We ran r2SCAN-L on MnPtCoGe (manganese platinum cobalt germanide) [F-43m, #216] and found that its formation energy is -0.24 eV per atom. We ran DFT (PBEsol) on the V-Rh-Pt compound V2RhPt [Cmmm, #65] and found that its formation energy is -0.48 eV per atom. When a free-standing 2D crystal of Pb4Se3Te is calculated with PBEsol+SOC (remark: doubtful: it includes the strain energy of another functional's geometry), the formation energy is -0.33 eV per atom. We ran TPSS on thortveitite-type magnesium pyroarsenate (remark: doubtful: it includes the strain energy of another functional's geometry) and found that its formation energy is -1.86 eV per atom. We ran DFT (r2SCAN) on Fe2Pt2PdNi2 [C2/m] (remark: doubtful: it includes the strain energy of another functional's geometry) and found that its formation energy is -0.17 eV per atom. We ran DFT (r2SCAN) on the V-Al-Sn compound V6AlSn [P-3, #147] and found that its formation energy is -0.15 eV per atom. When CdZn4Se4Te [R3m] is calculated with DFT (PBEsol), the formation energy is -0.55 eV per atom. When Fe6GaAl [P4/mmm] is calculated with AM05, the formation energy is -0.16 eV per atom. When Ag2Ge4O9 [Pca21] is calculated with vdW-DF-cx (remark: doubtful: it includes the strain energy of another functional's geometry), the formation energy is -1.28 eV per atom. We ran DFT (r2SCAN) on copper aluminium diselenide [Pmn21, #31] and found that its formation energy is -0.67 eV per atom. When Mg2Cd6S5Se3 [P3m1] is calculated with rMS-RPBEl (remark: doubtful: it includes the strain energy of another functional's geometry), the formation energy is -0.75 eV per atom. We ran LAK on CuCd2ScTe4 [I-42m] (remark: doubtful: it includes the strain energy of another functional's geometry) and found that its formation energy is -0.67 eV per atom. We ran PET-OMat-S (machine-learned potential) on Ta2Mn2FeAl [Cmcm] and found that its formation energy is -0.31 eV per atom. When La2NiSe4 (lanthanum nickel selenide) [Fmmm, #69] is calculated with DFT (r2SCAN), the formation energy is -1.68 eV per atom. When Pb3CdS4 (lead cadmium sulfide) [P-43m, #215] is calculated with DFT (PBEsol), the formation energy is -0.34 eV per atom. When the Cd-Pt-Zn compound CdPt4Zn3 [I4/mmm, #139] is calculated with DFT (PBEsol), the formation energy is -0.48 eV per atom. We ran DFT (PBEsol) on AuSnSb (gold tin antimonide) [C2, #5] and found that its formation energy is -0.06 eV per atom. When Fe4IrNiGe2 (iron iridium nickel germanide) [P-4m2, #115] is calculated with DFT (PBEsol), the formation energy is -0.14 eV per atom. We ran MACE-MPA-0 (machine-learned potential) on CoNi5Ge3 (cobalt nickel germanide) [Amm2, #38] and found that its formation energy is -0.27 eV per atom. We ran r2SCAN+rVV10 on InCuO (indium copper oxide) [Cmme, #67] (remark: doubtful: it includes the strain energy of another functional's geometry) and found that its formation energy is -0.56 eV per atom. We ran DFT-LDA on PbCdS2 (lead cadmium sulfide) [P3m1, #156] (remark: doubtful: it includes the strain energy of another functional's geometry) and found that its formation energy is -0.46 eV per atom. We ran MACE-MPA-0 (machine-learned potential) on CdPb3Se4 [I-42m] and found that its formation energy is -0.44 eV per atom. When the Ce-Cu-In compound Ce4CuIn3 [P4/mmm, #123] is calculated with DFT (PBEsol), the formation energy is -0.26 eV per atom. We ran DFT (PBEsol) on InPd6Te (indium palladium telluride) [P4/mmm, #123] and found that its formation energy is -0.35 eV per atom. When CsGdSeS [P2/m, #10] is calculated with DFT (PBEsol), the formation energy is -1.82 eV per atom. We ran DFT-LDA on Ni5Au2Sb (nickel gold antimonide) [I4/mmm, #139] (remark: doubtful: it includes the strain energy of another functional's geometry) and found that its formation energy is -0.06 eV per atom. We ran DFT (PBEsol) on Sc3Ge4 (scandium germanide) [Cmcm, #63] and found that its formation energy is -0.78 eV per atom. When Fe3Al3Si (iron aluminum silicide) [R-3m, #166] is calculated with DFT (r2SCAN), the formation energy is -0.10 eV per atom. When Sc5Hf3As8 [R-3m] is calculated with SevenNet-l3i5 (machine-learned potential), the formation energy is -1.24 eV per atom. We ran DFT (PBEsol) on the Sc-W compound Sc2W [I4/mmm, #139] and found that its formation energy is 0.30 eV per atom. We ran PET-OMat-S (machine-learned potential) on K2PdCu2Cl8 [C2/m] and found that its formation energy is -1.11 eV per atom. When Hf4WSe8Te2 [P3m1, #156] is calculated with rev-vdW-DF2, the formation energy is -0.98 eV per atom.